Computed values

| Compound | System | Functional | Remark | Result |
|---|---|---|---|---|
| tetragonal (P42/nmc) ZrO2 with Ge on 6.25% of the cation sites and uncompensated vacancies on 3.12% of the O sites | stress-free, one quasi-random Zr30Ge2O62 cell | r2SCAN | not checked against measurements | shortest edge of the pseudocubic cell 5.094 Å; middle edge of the pseudocubic cell 5.095 Å; longest edge of the pseudocubic cell 5.215 Å |
| amorphous Ga-Zn oxide (Ga:Zn = 5:1) | O vacancy holding one H (charge 0; as H on metal; the missing O was bonded to 3 Ga; nearest metals Ga at 1.7 Å, Ga at 1.8 Å, Ga at 2.0 Å, Ga at 3.2 Å and Ga at 3.5 Å) | HSE06 on r²SCAN geometries | not checked against measurements; a learned potential made the glass; this form is never the stable one in HSE06 | standard deviation of the whole ESR pattern from In, Ga and H hyperfine splittings 98.6 mT; standard deviation of the whole ESR pattern from In, Ga and H hyperfine splittings (without the nucleus that adds most) 22.8 mT; participation ratio of the spin (as a share of a cell of about 170 atoms) 0.036 |